Calculated properties

Crystal; Symmetry; Theory; Result
rhodium tribromide; No. 12; r2SCAN+rVV10; "elastic constant (C44) 6.6 GPa; elastic constant (C55) 7.1 GPa; elastic constant (C66) 23.8 GPa; elastic constant (C15) 0.0 GPa; elastic constant (C25) -1.0 GPa; elastic constant (C35) -0.5 GPa"
CaTa4O8 (calcium tantalum oxide); No. 8; r2SCAN; "elastic constant (C11) 343 GPa; elastic constant (C12) 125 GPa; elastic constant (C13) 129 GPa; elastic constant (C22) 360 GPa; elastic constant (C23) 121 GPa; elastic constant (C33) 332 GPa"
BaMg6Ga4 intermetallic; No. 187; r2SCAN; "elastic constant (C11) 79.3 GPa; elastic constant (C12) 30.5 GPa; elastic constant (C13) 23.8 GPa; elastic constant (C33) 101 GPa; elastic constant (C44) 44.0 GPa"
LaMg11Rh; C2/m; r2SCAN; "elastic constant (C11) 80.0 GPa; elastic constant (C12) 29.3 GPa; elastic constant (C13) 22.9 GPa; elastic constant (C22) 74.2 GPa; elastic constant (C23) 39.1 GPa; elastic constant (C33) 79.3 GPa"